* monoclinic HfO2, Ni_Hf, charge -2, spin 1, about C1 symmetry, nucleus: Ni with 4 O at 1.97 to 2.20 Å, part of the defect and with the most spin: DD-PBE0 on HSE06 geometries (remark: not checked against measurements) ⁶¹Ni quadrupole coupling constant 7.41 MHz